First-principles data

formula, system, method, remark, result
amorphous SiO2 with 4.1 OH per nm², "reaction Si(OH)(OtBu)3 → C12H27O4Si* + H* (by O-H scission, opening one of the surface's Si-O bonds; Si(OH)(OtBu)3 = tris(tert-butoxy)(hydroxy)silane), 1.45 nm² cell, gas at 10 Pa", transition-state theory on optB88-vdW//r2SCAN+rVV10, r2SCAN+rVV10 missed its lab check on sticking probabilities; one patch of a glass that a learned potential made; the slab has a lower form, "Arrhenius activation energy for reaction from the adsorbed state (250 °C) 1.24 eV; log10 k_fwd (k_fwd in s⁻¹, adsorbed reactant) at 250 °C 0.6; log10 of the backward rate constant (s⁻¹) at 250 °C 1.8; log10 of the forward rate per site in s⁻¹ at 250 °C, ignoring the reverse reaction 0.6"
amorphous Al2O3 surface with an OH density of 7.2 nm⁻², "reaction O-H* + MoO2Cl2 → O-MoO2Cl* + HCl at a full inhibitor layer of aniline (bound by aniline + OH* → C6H6N* + H2O; 4.5 per nm²), less one molecule per cell,, in-plane cell area 1.11 nm², pressure of the gas 10 Pa", transition-state theory on rev-vdW-DF2//r2SCAN+rVV10, "not checked against measurements; from a constrained structure, not a true saddle; one patch of a glass that a learned potential made; the slab has a lower form; with estimated vibrations", "Arrhenius activation energy for reaction from the adsorbed state (400 °C) 0.58 eV; log10 k_fwd (k_fwd in s⁻¹, adsorbed reactant) at 400 °C 8.9; log10 of the reaction probability per impingement at T = 400 °C -6.3"
bare Ru(0001), "reaction [C6H5N]H* + Hf(NEtMe)4 → [C6H5N]Hf(NEtMe)3* + HNEtMe (Hf(NEtMe)4 = tetrakis(ethylmethylamido)hafnium) at a full inhibitor layer of aniline (bound by aniline → C6H6N* + ½ H2; 1.9 per nm²), 1.57 nm² cell, gas at 10 Pa", transition-state theory on rev-vdW-DF2//r2SCAN+rVV10, not checked against measurements; with estimated vibrations, "Arrhenius activation energy for reaction from the adsorbed state (250 °C) 0.44 eV; log10 k_fwd (k_fwd in s⁻¹, adsorbed reactant) at 250 °C 5.5; log10 of the backward rate constant (s⁻¹) at 250 °C 4.0; Arrhenius-form activation energy for release of the gaseous product from the surface at 250 °C 0.69 eV; log10 of the desorption rate constant of the gaseous product in s⁻¹ at 250 °C 9.5; log10 of the reaction probability per impingement at T = 250 °C -6.3"
a-Si3N4 slab terminated by NH2 (4.3 nm⁻²) and NH (4.3 nm⁻²), "reaction N-H* + SiHCl3 → N-SiHCl2* + HCl, in-plane cell area 1.16 nm², pressure of the gas 10 Pa", transition-state theory on r2SCAN+rVV10, this method missed its lab check on sticking probabilities; includes a surface proton's move; its edge-sharing tetrahedra may be unusually reactive; one patch of a glass that a learned potential made; the slab has a lower form, "Arrhenius activation energy for reaction from the adsorbed state (250 °C) 0.45 eV; log10 of the prefactor of the reaction from the adsorbed state in s⁻¹ at 250 °C 12.8; log10 k_fwd (k_fwd in s⁻¹, adsorbed reactant) at 250 °C 8.4"
clean Cu(111), "reaction [C4H6O2]H* + RuO4 → [C4H6O2]ORuO2(OH)* at a full inhibitor layer of butanoic acid (bound by nPrCOOH → C4H7O2* + ½ H2; 6.1 per nm²), in-plane cell area 1.48 nm², pressure of the gas 10 Pa", transition-state theory on r2SCAN+rVV10, "not checked against measurements; an unconfirmed saddle; the adsorbed precursor is ionized, so this holds only at about one per cell; with estimated vibrations", "Arrhenius activation energy for reaction from the adsorbed state (250 °C) 1.26 eV; log10 of the prefactor of the reaction from the adsorbed state in s⁻¹ at 250 °C 11.6; log10 k_fwd (k_fwd in s⁻¹, adsorbed reactant) at 250 °C -0.6"
bare TiN(100), "reaction [C4H9O3P]H* + MoO2Cl2 → [C4H9O3P]MoO2Cl* + HCl at a full inhibitor layer of butylphosphonic acid (bound by BuPO3H2 → PC4H10O3* + ½ H2; 5.6 per nm²), less one molecule per cell,, 1.78 nm² cell, gas at 10 Pa", transition-state theory on rev-vdW-DF2//r2SCAN+rVV10, "not checked against measurements; from a constrained structure, not a true saddle; the adsorbed precursor is ionized, so this holds only at about one per cell; the top may be a constrained point on the way into the layer; with estimated vibrations", "Arrhenius activation energy for reaction from the adsorbed state (400 °C) 0.79 eV; log10 k_fwd (k_fwd in s⁻¹, adsorbed reactant) at 400 °C 5.0"
amorphous HfO2 surface with an OH density of 6.7 nm⁻², "reaction C2H3O2* + H2 → AcOH + H* at a full inhibitor layer of acetic acid (bound by AcOH + OH* → C2H3O2* + H2O; 6.7 per nm²), in-plane cell area 1.19 nm², pressure of the gas 10 Pa", transition-state theory on ωB97M-V//r2SCAN+rVV10, "r2SCAN+rVV10 missed its lab check on layers' densities and losses; an approximate top, which may be no true saddle; an unconfirmed saddle; one patch of a glass that a learned potential made; with estimated vibrations", "Arrhenius activation energy for reaction from the adsorbed state (250 °C) 2.24 eV; log10 k_fwd (k_fwd in s⁻¹, adsorbed reactant) at 250 °C -10.0; log10 of the backward rate constant (s⁻¹) at 250 °C 11.2; log10 of the reaction probability per impingement at T = 250 °C -22.9"
clean W(110), "reaction [C5H7O2]* + HfI4 → I* + [C5H7O2]HfI3* at a full inhibitor layer of acetylacetone (enol) (bound by Hacac → C5H7O2* + ½ H2; 2.7 per nm²), in-plane cell area 1.48 nm², pressure of the gas 10 Pa", transition-state theory on rev-vdW-DF2//r2SCAN+rVV10, not checked against measurements; with estimated vibrations, "Arrhenius activation energy for reaction from the adsorbed state (250 °C) 1.55 eV; log10 k_fwd (k_fwd in s⁻¹, adsorbed reactant) at 250 °C -2.8; log10 of the backward rate constant (s⁻¹) at 250 °C 0.4; log10 of the forward rate per site in s⁻¹ at 250 °C, ignoring the reverse reaction -13.2"